Compound  Case  Method  Remark  Result
alpha-AlF3(11-20)  ligand transfer F* + HI → I* + HF, which hands I to a top Al atom (originally bonded to 5 F), surface area of 1.39 nm² per cell  transition-state theory on rev-vdW-DF2//r2SCAN+rVV10  r2SCAN+rVV10 missed its lab check on barriers; the products lie above the transition state  log10(rate/s⁻¹) per free site, from the gas at 1 Torr and 150 °C 2.6; log10(rate/s⁻¹) per free site, from the gas at 1 Torr and 250 °C 2.5; log10(rate/s⁻¹) per free site, from the gas at 1 Torr and 350 °C 2.5; log10 k_ads→TS (s⁻¹) at 150 °C, adsorbed state as reactant 7.4; log10 k_ads→TS (s⁻¹) at 250 °C, adsorbed state as reactant 8.4; log10 k_ads→TS (s⁻¹) at 350 °C, adsorbed state as reactant 9.0
α-cristobalite SiO2(101) with 4.9 single silanols per nm²  reaction O-Ta(NMe2)4* + NH2 → O-Ta(NMe2)3(NMeCH2)* + NH3 (hydrogen abstraction by a radical; following O-H* + Ta(NMe2)5 → O-Ta(NMe2)4* + HNMe2; the grafted Ta is bonded to one O of the surface), 1.63 nm² cell  transition-state theory on r2SCAN+rVV10  not checked against measurements; depends by tenths of an eV on whether the radical is hydrogen-bonded; depends on whether the radical takes a hydrogen bond  log10(r/s⁻¹) per free site from the gas at 1 Torr and 100 °C 5.1; log10(r/s⁻¹) per free site from the gas at 1 Torr and 200 °C 4.8; log10(r/s⁻¹) per free site from the gas at 1 Torr and 300 °C 4.6; log10(r/s⁻¹) per free site from the gas at 1 Torr and 400 °C 4.5
fluorinated alpha-Al2O3(0001), 10.2 F/nm²  ligand transfer F* + HI → I* + HF, which hands I to a top Al atom (originally bonded to 2 O and 2 F), surface area of 1.37 nm² per cell  transition-state theory on r2SCAN+rVV10  this method missed its lab check on barriers; a lower path may exist; the products lie above the transition state; the starting site has a lower form  log10(rate/s⁻¹) per free site, from the gas at 1 Torr and 150 °C 1.1; log10(rate/s⁻¹) per free site, from the gas at 1 Torr and 250 °C 1.3; log10(rate/s⁻¹) per free site, from the gas at 1 Torr and 350 °C 1.6; log10 k_ads→TS (s⁻¹) at 150 °C, adsorbed state as reactant 7.6; log10 k_ads→TS (s⁻¹) at 250 °C, adsorbed state as reactant 8.5; log10 k_ads→TS (s⁻¹) at 350 °C, adsorbed state as reactant 9.1
Ge(110) with a monolayer of H (one on each outermost Ge atom)  etch step (*Ge)(*GeH)2GeH + CF2(g) → (*Ge)(*GeH)GeH-CF2-*GeH (CF2 inserting into the Ge-Ge chain bond), simulation cell of 1.36 nm²  transition-state theory on HSE06-D3(BJ)//r2SCAN+rVV10 with a ωB97M-V cluster correction  r2SCAN+rVV10 missed its lab check on barriers; a barrierless path may exist  log10(r/s⁻¹) for barrier crossing per vacant site from the gas at 1 Torr and 25 °C -17.9; log10(r/s⁻¹) for barrier crossing per vacant site from the gas at 1 Torr and 250 °C -9.6; log10(r/s⁻¹) for barrier crossing per vacant site from the gas at 1 Torr and 600 °C -5.0; log10 of the elementary-step rate constant in s⁻¹ from the adsorbed state at T = 25 °C -9.6
a-HfOF2  ligand transfer F* + BCl3 → Cl* + BFCl2, which hands Cl to a top Hf atom (originally bonded to 6 F), surface area of 1.39 nm² per cell  transition-state theory on RPBE//r2SCAN+rVV10  r2SCAN+rVV10 missed its lab check on barriers; a lower path may exist; one site of one small amorphous model; the barrier may be largely the molecule's release from another site  log10(rate/s⁻¹) per free site, from the gas at 1 Torr and 150 °C -7.2; log10(rate/s⁻¹) per free site, from the gas at 1 Torr and 250 °C -5.6; log10(rate/s⁻¹) per free site, from the gas at 1 Torr and 350 °C -4.5
Si(111) with a monolayer of Br (one on each outermost Si atom)  etch step (*Si)3SiBr + MeOH(g) → (*Si)3Si(OCH3) + HBr(g) (MeOH replacing Br), simulation cell of 1.15 nm²  transition-state theory on r2SCAN+rVV10  this method missed its lab check on barriers  log10(r/s⁻¹) for barrier crossing per vacant site from the gas at 1 Torr and 25 °C -40.8; log10(r/s⁻¹) for barrier crossing per vacant site from the gas at 1 Torr and 250 °C -23.4; log10(r/s⁻¹) for barrier crossing per vacant site from the gas at 1 Torr and 600 °C -14.0; log10 of the elementary-step rate constant in s⁻¹ from the adsorbed state at T = 25 °C -34.7; log10 of the elementary-step rate constant in s⁻¹ from the adsorbed state at T = 250 °C -16.0; log10 of the elementary-step rate constant in s⁻¹ from the adsorbed state at T = 600 °C -6.1
Si0.5Ge0.5(100)-(2×1), with one F on each dimer atom  etch step F2(g) → F (on a further Si and a further Ge) + F (on the site's own Ge), with the surface's Si-Ge parted (the first reaction of F2 near the Ge-Ge back bond of (*Ge)GeF3; once the site has reacted with 2 F2), 1.22 nm² cell  transition-state theory on r2SCAN+rVV10  this method missed its lab check on barriers; a lower path may exist; another bond may react more easily; one random arrangement of the alloy; the saddle may be that of another motion  log10(rate/s⁻¹) per free site, from the gas at 1 Torr and 25 °C 4.9; log10(rate/s⁻¹) per free site, from the gas at 1 Torr and 250 °C 4.3; log10(rate/s⁻¹) per free site, from the gas at 1 Torr and 600 °C 4.1
hydroxylated bixbyite In2O3(111) (3.4 bridging OH nm⁻²)  reaction OH* + N2H4 → NHNH2* + H2O (surface group's replacement), A = 1.78 nm² per surface cell  transition-state theory on RPBE//r2SCAN+rVV10  not checked against measurements; the barrier may be largely the molecule's release from another site  log10(rate/s⁻¹) per free site from the gas at 1 Torr, 300 °C -0.9; log10(rate/s⁻¹) per free site from the gas at 1 Torr, 400 °C -0.5; log10 k_ads→TS (k in s⁻¹) at 100 °C 4.0; log10 k_ads→TS (k in s⁻¹) at 200 °C 6.0; log10 k_ads→TS (k in s⁻¹) at 300 °C 7.3; log10 k_ads→TS (k in s⁻¹) at 400 °C 8.3
β-Si3N4(0001) slab with 6.0 NH2 and 6.0 NH surface sites per nm²  reaction N-H* + BMe3 → N-BMe2* + CH4 (first ligand exchange), in-plane supercell area of 1.50 nm²  transition-state theory on RPBE//r2SCAN+rVV10  r2SCAN+rVV10 missed its lab check on barriers  log10(r/s⁻¹) per free site from the gas at 1 Torr and 100 °C -22.0; log10(r/s⁻¹) per free site from the gas at 1 Torr and 200 °C -17.5; log10(r/s⁻¹) per free site from the gas at 1 Torr and 300 °C -14.6; log10(r/s⁻¹) per free site from the gas at 1 Torr and 400 °C -12.5
diamond(100)-(2×1) surface whose dimer atoms each carry one F  etch step (*C)2(*CF)CF + F(g) → (*C)(*CF)CF2 + *C• (F• breaking the C-C back bond), surface area of 1.01 nm² per cell  transition-state theory on r2SCAN+rVV10  this method missed its lab check on barriers; semilocal DFT tends to lower or remove radicals' barriers  log10(rate/s⁻¹) per free site, from the gas at 1 Torr and 25 °C -39.7; log10(rate/s⁻¹) per free site, from the gas at 1 Torr and 250 °C -21.2; log10(rate/s⁻¹) per free site, from the gas at 1 Torr and 600 °C -11.2; log10 k_ads→TS (s⁻¹) at 25 °C, adsorbed state as reactant -33.6
(111)-oriented nickel with a clean surface  etch step CF4(g) → CF3 (on 1 Ni) + F (on 3 Ni) (CF4 breaking its C-F bond), surface area of 0.83 nm² per cell  transition-state theory on RPBE//r2SCAN+rVV10  not checked against measurements  log10(rate/s⁻¹) per free site, from the gas at 1 Torr and 25 °C -30.4; log10(rate/s⁻¹) per free site, from the gas at 1 Torr and 250 °C -15.6; log10(rate/s⁻¹) per free site, from the gas at 1 Torr and 600 °C -7.5
bare tetragonal W2N(001), of the β-Mo2N type  etch step *W + *NH2 + HF(g) → *W-F + NH3(g) (HF turning NH2 into NH3; once the site has reacted with 2 HF), 1.46 nm² cell  transition-state theory on rev-vdW-DF2//r2SCAN+rVV10  not checked against measurements; its electronic state is in doubt; the products lie above the transition state; the surface is metastable, as it has a lower form  log10(rate/s⁻¹) per free site, from the gas at 1 Torr and 250 °C 3.2; log10(rate/s⁻¹) per free site, from the gas at 1 Torr and 600 °C 3.0; log10 k_ads→TS (s⁻¹) at 25 °C, adsorbed state as reactant 2.3; log10 k_ads→TS (s⁻¹) at 250 °C, adsorbed state as reactant 7.1; log10 k_ads→TS (s⁻¹) at 600 °C, adsorbed state as reactant 9.7
amorphous InGaZnO4 with an areal OH density of 6.9 groups/nm²  reaction O-SiHCl2* + H2O → O-SiHCl(OH)* + HCl (co-reactant's ligand exchange; following O-H* + SiHCl3 → O-SiHCl2* + HCl; the grafted Si is bonded to one O of the surface), A = 1.16 nm² per surface cell  transition-state theory on HSE06-D3(BJ)//r2SCAN+rVV10  r2SCAN+rVV10 missed its lab check on barriers; a higher saddle may lie on the way; a lower path may exist; one patch of a glass that a learned potential made  log10(rate/s⁻¹) per free site from the gas at 1 Torr, 100 °C -6.2; log10(rate/s⁻¹) per free site from the gas at 1 Torr, 200 °C -4.7; log10(rate/s⁻¹) per free site from the gas at 1 Torr, 300 °C -3.7; log10(rate/s⁻¹) per free site from the gas at 1 Torr, 400 °C -3.0; log10 k_ads→TS (k in s⁻¹) at 100 °C -4.6; log10 k_ads→TS (k in s⁻¹) at 200 °C -1.1
hydroxylated HfO2 (monoclinic) (-111), 2.3 terminal + 2.3 bridging OH/nm^2  reaction O-SiH2(NEt2)* + H2O → O-SiH2(OH)* + HNEt2 (co-reactant's ligand exchange; following O-H* + SiH2(NEt2)2 → O-SiH2(NEt2)* + HNEt2; the grafted Si is bonded to one O of the surface), A = 1.31 nm² per surface cell  transition-state theory on r2SCAN+rVV10  this method missed its lab check on barriers; a higher saddle may lie on the way; the barrier may be largely the molecule's release from another site  log10(rate/s⁻¹) per free site from the gas at 1 Torr, 400 °C 4.7; log10 k_ads→TS (k in s⁻¹) at 100 °C 0.7; log10 k_ads→TS (k in s⁻¹) at 200 °C 3.4; log10 k_ads→TS (k in s⁻¹) at 300 °C 5.1; log10 k_ads→TS (k in s⁻¹) at 400 °C 6.3
clean AlN(11-20) surface  reaction C3H8(g) → CH(CH3)2* + H* (dissociative adsorption; CH(CH3)2 goes to the Al atom and H to the N atom) at two bonded surface atoms (bare Al and bare N), in-plane supercell area of 1.07 nm²  transition-state theory on HSE06-D3(BJ)//r2SCAN+rVV10  r2SCAN+rVV10 missed its lab check on barriers  log10(r/s⁻¹) per free site from the gas at 1 Torr and 1100 °C -1.1; log10(r/s⁻¹) per free site from the gas at 1 Torr and 1350 °C -0.6; log10(r/s⁻¹) per free site from the gas at 1 Torr and 1600 °C -0.1; log10 surface reaction rate constant (s⁻¹, from the adsorbed state, 1100 °C) 7.0; log10 surface reaction rate constant (s⁻¹, from the adsorbed state, 1350 °C) 7.8; log10 surface reaction rate constant (s⁻¹, from the adsorbed state, 1600 °C) 8.4
otherwise H-terminated 4H-SiC(0001) with bilayer steps  reaction CH3Cl(g) → CH3* + Cl* (dissociative adsorption) at two neighbouring atoms of a step's edge (bare C and bare C), A = 2.62 nm² per surface cell  transition-state theory on RPBE//r2SCAN+rVV10  r2SCAN+rVV10 missed its lab check on barriers; a higher saddle may lie on the way; a spin crossing wasn't calculated  log10(rate/s⁻¹) per free site from the gas at 1 Torr, 1100 °C -3.2; log10(rate/s⁻¹) per free site from the gas at 1 Torr, 1350 °C -2.2; log10(rate/s⁻¹) per free site from the gas at 1 Torr, 1600 °C -1.4